First-principles data

r2SCAN+rVV10 run on CdTe₂ (P4̄2₁m) finished: magnetization M = 0.00 μ_B/atom